Formula, Space group, System, Method, Remark, Result
m-HfO2, -, "oxygen-site nitrogen, on the O site with 3 Hf neighbours at a mean 2.08 Å, net spin 0 μB at charge +3 and 1 μB at charge +2, in a metastable form at charge +3", HISS, one charge is never the lowest (negative U); a lower electronic state was found; the host also self-traps holes; such values missed their lab check, E_abs for hole photoemission to the valence band from q = +3 (vertical) 2.41 eV
CO* on Ni(111), -, -, rev-vdW-DF2, -, minimum adsorbate–surface C–Ni distance 1.94 Å; C-O bond length of the adsorbed species 1.19 Å
gas-phase electron-impact dissociative ionization V(O)H2 + e⁻ → H⁺ + V(O)H + 2e⁻, -, -, PBE0-D3(BJ)//ωB97X-D3(BJ), not checked against measurements, thermodynamic threshold energy at 0 K 15.92 eV
"aluminum and vanadium co-doped tetragonal-phase HfO2 (P42/nmc), at 6.25% and 6.25% of cation sites, respectively", -, "stress-free, one quasi-random Hf28Al2V2O64 cell", DFT-LDA, "not checked against measurements; the tetragonal cell is distorted, and is tetragonal only on average", tr(ε∞)/3 5.21
(30-31) twin boundary of TaN in its WC-type structure, -, -, r²SCAN, not checked against measurements; the cut leaves faces that lie above the crystal's plain ones, "work of separation, W_sep 3.97 J m⁻²"
bare ruthenium(0001), -, "reaction CHO2* → CHO* + O* at a full inhibitor layer of HCOOH (bound by HCOOH → CHO2* + ½ H2; 7.6 per nm²), 1.57 nm² cell", transition-state theory on optB88-vdW//r²SCAN+rVV10, "r2SCAN+rVV10 missed its lab check on layers' densities and losses; a higher saddle may lie on the way; the product can fall back, so it assumes a further step that takes 1 s; the products may lie far above their lowest places; with estimated vibrations", "log10 of net reaction events per site per second at 150 °C, disregarding competing reactions -21.9; log10 of net reaction events per site per second at 250 °C, disregarding competing reactions -17.8; log10 of net reaction events per site per second at 350 °C, disregarding competing reactions -15.0; log10 of net reaction events per site per second at 450 °C, disregarding competing reactions -12.9"
Al5W, P6322, "disorder due to antisite defects, long-range order parameter 0.74, where 1 is ordered and 0 random, atoms at rest, averaged over directions", PBEsol + Kubo-Greenwood, not checked against measurements, electrical resistivity in the T → 0 limit 175 micro-ohm cm
gaseous Ge(SiH3)4⁺, -, "doublet, cation of: tetrakis(silyl)germane", ωB97X-D3(BJ), -, shortest center-to-ligand Ge-Si distance 2.377 Å; longest centre–ligand distance r_max(Ge–Si) 2.465 Å; min ∠Si-Ge-Si 76 degrees; maximum Si-Ge-Si angle 125 degrees
"Zr–Re pair (neutral atoms, isolated)", -, "lowest electronic state found, relative to the separate atoms", scalar-relativistic Hartree-Fock, not checked against measurements, two-body interaction energy at 0.35 Å separation 10101.7 eV; two-body interaction energy at 0.4 Å separation 6940.4 eV; two-body interaction energy at 0.45 Å separation 4871.6 eV; two-body interaction energy at 0.5 Å separation 3437.1 eV; two-body interaction energy at 0.6 Å separation 1816.7 eV; two-body interaction energy at 0.7 Å separation 1040.7 eV
WSi2, I4/mmm, cobalt interstitial migration, RPBE on r²SCAN geometries, not checked against measurements, "activation energy for migration in the [001] direction 3.72 eV; Em (3D), upper bound 3.78 eV"
Σ67 (972)[-111] symmetric tilt grain boundary in fcc Al, -, -, PBEsol + Landauer transport, the same calculation in r2SCAN missed its lab check, specific resistance 0.329 fΩ m²; mean electron reflection probability 32.5 %; ballistic Landauer conductance per unit area 0.9869 ×10¹⁵ S/m²
"Zn adatom on a free-standing 1H-MoS2 monolayer with two neighbouring V_S2 column vacancies, top and bottom S missing in each", -, -, r²SCAN+rVV10, not checked against measurements, activation energy for penetration of the sheet from the site where it lands 1.80 eV